Q: What does r²SCAN+rVV10//rev-vdW-DF2 give for surface-bound Ni(CH2CHCH2) on aluminum-terminated Ni2Al3(10-11) (remark: the same calculation in rev-vdW-DF2 missed its lab check)?
A: The formation energy with Ni(s), CH4(g) and H2(g) as reference states is 1.76 eV.

Task: estimate the HISS result for C_Si near the SiO2/4H-SiC polar-face interfaces (model 3) (1.6 Å into the 4H-SiC from interface 2, the C face, (000-1), of 4H-SiC against SiO2, at a site bonded to 4 C, Fermi level at the VBM of 4H-SiC, against graphite and Si) (remark: one site in one model; not checked against measurements).
Answer: E_f (q = +2) 1.20 eV, E_f (q = +1) 1.60 eV, E_f (q = 0) 1.86 eV and E_f (q = -1) 6.10 eV

Q: What does DFT (r2SCAN) give for an Al vacancy near the SiO2/polar-Al0.25Ga0.75N interfaces (0.6 Å into the Al0.25Ga0.75N from interface 1, the metal face, (0001), of Al0.25Ga0.75N against SiO2, at a site bonded to 3 N + 1 O, Fermi level at the VBM of Al0.25Ga0.75N, against fcc Al) (remark: one site in one model; a broken-symmetry spin state; not checked against measurements)?
A: The E_f (q = 0) is 7.72 eV.

Q: What does r²SCAN+rVV10//rev-vdW-DF2 give for SiHC(CH3)(NCH3)2 adsorbed on the Ni(111) surface (remark: the same calculation in rev-vdW-DF2 missed its lab check; some starts fell apart, so it may be short-lived)?
A: The ΔEf [CH4(g)/NH3(g)/SiH4(g)/H2(g) reference] is 3.79 eV.

Task: estimate the r²SCAN+rVV10//rev-vdW-DF2 result for SiHCl2 adsorbed on Si-terminated tetragonal WSi2(112) precovered with 14.5 O per nm² (1.24 nm² cell) (remark: the same calculation in rev-vdW-DF2 missed its lab check on clean surfaces; the surface itself rearranges; the layer rearranges into a higher form than its reference, and a lower one may exist; an adsorbed state may be short-lived; the layer has a lower arrangement that the search missed; may include a further rebuilding of the surface).
Answer: reaction energy to form it from the gases HCl, SiH4 and H2 -0.96 eV and adsorption energy relative to that on the clean surface (positive = destabilized) 1.83 eV

Task: estimate the r²SCAN+rVV10//rev-vdW-DF2 result for atomic H adsorbed on Mo(321) precovered with 1.2 PhEt per nm² (1.67 nm² cell, PhEt: ethylbenzene) (remark: the same calculation in rev-vdW-DF2 missed its lab check on clean surfaces).
Answer: reaction energy of formation from gaseous H2 -0.92 eV

Task: estimate the rev-vdW-DF2 result for HfCpCl2 adsorbed on Si-terminated HfSi(210) (axes b < c < a) (remark: this method missed its lab check).
Answer: E_form using solid Hf and CH4, HCl and H2 gases as references -0.50 eV

Task: estimate the HISS result for a Ge vacancy near the SiO2/Si0.5Ge0.5(001) interface (Si0.5Ge0.5 strained to Si) (9.0 Å into the Si0.5Ge0.5 from interface 2, site bonded to 2 Ge and 2 Si, Fermi level set to the Si0.5Ge0.5 valence-band maximum, relative to Ge) (remark: one site in one model; a nearby site is lower; a lower state of another sort isn't counted; not converged with the cell's size; not checked against measurements).
Answer: E_f (q = -2) 5.12 eV

Task: estimate the HISS result for a near-interface Si vacancy at pseudomorphic Ge on Si(001) (2.1 Å into the Si from interface 1, at a site bonded to 4 Si, Fermi level at the VBM of Ge, against Si) (remark: one site in one model; a nearby site is lower; not checked against measurements).
Answer: E_f (q = -2) 4.47 eV

Task: estimate the HISS result for a near-interface H interstitial at Al2O3 on Al0.25Ga0.75N(0001) (0.9 Å into the Al0.25Ga0.75N from interface 2, the N face, (000-1), of Al0.25Ga0.75N against Al2O3, bonded to 1 N at charge +1, bonded to 2 Al at charge -1, Fermi level at the VBM of Al0.25Ga0.75N, against H2 molecules) (remark: one site in one model; its depth differs with its charge; not checked against measurements).
Answer: E_f (q = -1) 4.77 eV

Task: estimate the hybrid DFT (HSE06) result for an O vacancy near the interface of amorphous SiO2 on β-Ga2O3(010) (5.8 Å into the amorphous SiO2 from interface 1, at a site bonded to 2 Si, Fermi level at the VBM of β-Ga2O3, against O2 molecules) (remark: one site in one model; includes a wider rearrangement of the stack; not converged with the cell's size; not checked against measurements).
Answer: E_f (q = +2) 0.57 eV

Task: estimate the RPBE//rev-vdW-DF2 result for the Ir(CH3C(O)CHC(CH2)O)(C2H4)2 adsorbate on the Ir(100) slab (remark: the same calculation in rev-vdW-DF2 missed its lab check; a bond is so stretched that an adsorbate may be little more than its pieces).
Answer: E_form using solid Ir and CH4, H2O and H2 gases as references 10.59 eV

Task: estimate the DFT (r2SCAN) result for O substituting for N near the interface of Al2O3 on GaN(0001) (1.1 Å into the GaN from interface 2, the N face, (000-1), of GaN against Al2O3, at a site bonded to 1 Al + 3 Ga, Fermi level at the VBM of GaN, against O2 molecules and N2 molecules) (remark: one site in one model; not checked against measurements).
Answer: E_f (q = +1) -4.16 eV

Q: What does HISS give for near-interfacial O_i defect in an a-HfO2/a-InGaZnO4 stack (0.7 Å into the amorphous InGaZnO4 from interface 1, bonded to 1 In + 1 O at charge +1, bonded to 1 Ga + 1 In + 1 Zn at charge -2, Fermi level at the VBM of amorphous InGaZnO4, against O2 molecules) (remark: one site in one model; the defect moves or rebonds away from this site; its depth differs with its charge; not checked against measurements)?
A: The E_f (q = -1) is 4.20 eV.

Q: What does hybrid DFT (HSE06) give for a Si vacancy near the HfSiO4/Si(001) interface (interface 1, upper Si (001) face/HfSiO4, 1.8 Å on the Si side, 4 Si coordination at the site, EF = EV of Si, vs. Si) (remark: one site in one model; a nearby site is lower; a lower state of another sort isn't counted; the defect moves or rebonds away from this site; its rebonding leaves an atom further out short of a bond; not converged with the cell's size; not checked against measurements)?
A: The E_f (q = -1) is 3.84 eV.

Q: What does RPBE//rev-vdW-DF2 give for atomic Cu adsorbed on Al-terminated θ-CuAl2(001) precovered with 6.2 C2H5 per nm² (A = 1.46 nm²) (remark: the same calculation in rev-vdW-DF2 missed its lab check on clean surfaces; the surface itself rearranges; the layer rearranges into a lower form than its reference; an adsorbed atom has sunk below the surface)?
A: The ΔEf (reference: Cu(s)) is -0.06 eV and the adsorption energy relative to that on the clean surface (positive = destabilized) is -0.39 eV.

Q: What does r²SCAN+rVV10//rev-vdW-DF2 give for a SiHCl2 adsorbate on Si-terminated Mo3Si(110) bearing 17.7 Mo atoms nm⁻² (A = 1.35 nm²) (remark: the same calculation in rev-vdW-DF2 missed its lab check on clean surfaces; an adsorbed state may be short-lived)?
A: The reaction energy to form it from the gases HCl, SiH4 and H2 is -4.54 eV and the adsorption energy relative to that on the clean surface (positive = destabilized) is -1.64 eV.

Q: What does optB88-vdW//rev-vdW-DF2 give for SiCl2N(C(CH3)(NCH(CH3)2))(CH(CH3)2) adsorbed on Ni/Si-terminated NiSi(010) (axes b < a < c) (remark: the same calculation in rev-vdW-DF2 missed its lab check)?
A: The ΔEf (references: CH4(g), NH3(g), SiH4(g), HCl(g), H2(g)) is 2.16 eV.

Task: estimate the r²SCAN+rVV10//rev-vdW-DF2 result for CCHCHCC adsorbed on Si-terminated Mo5Si3(110) (remark: the same calculation in rev-vdW-DF2 missed its lab check).
Answer: formation energy relative to CH4(g) and H2(g) 7.52 eV

Q: What does DFT (r2SCAN) give for near-interface H interstitial in the o-HfO2(100)/a-Al2O3 stack (0.2 Å into the amorphous Al2O3 from interface 1, bonded to 1 O at charge +1, bonded to 2 Al at charge -1, Fermi level at the VBM of orthorhombic HfO2, against H2 molecules) (remark: one site in one model; not checked against measurements)?
A: The E_f (q = +1) is -2.25 eV.

Q: What does HISS give for O-site Cl in amorphous In-Zn mixed oxide ([In]:[Zn] = 1:1) (O position with first-shell In at 2.08, 2.12, 2.15 Å in the undefected host, EF at the CB minimum, (1/2)Cl2 and (1/2)O2 as energy references) (remark: a learned potential made the glass; not checked against measurements; one site in one model; may include the glass's own relaxation; includes a lasting rearrangement of the glass)?
A: The E_f (q = +1) is 1.53 eV.

Task: estimate the rev-vdW-DF2 result for adsorbed Ni(CH3C(O)CHC(CH2)O) fragment on the Al-terminated (100) facet of NiAl (remark: this method missed its lab check).
Answer: E_form using solid Ni and CH4, H2O and H2 gases as references 1.57 eV

Task: estimate the hybrid DFT (HSE06) result for the H interstitial near the amorphous Al2O3/bixbyite In2O3(001) interface (0.6 Å into the amorphous Al2O3 from interface 2, bonded to 1 O at charge +1, bonded to 2 Al at charge -1, Fermi level at the VBM of bixbyite In2O3, against H2 molecules) (remark: one site in one model; not checked against measurements).
Answer: E_f (q = +1) -3.46 eV and E_f (q = 0) 2.41 eV

Q: What does HISS give for fluorine interstitial defect in a-In-Ga-O, In/Ga = 3/1 (site where it relaxes to a fluoride ion in charge state -1, F coordinated to two In atoms at 2.06 and 2.17 Å, EF at the CBM, relative to ½F2) (remark: a learned potential made the glass; not checked against measurements; one site in one model; includes a lasting rearrangement of the glass)?
A: The E_f (q = -1) is -3.71 eV.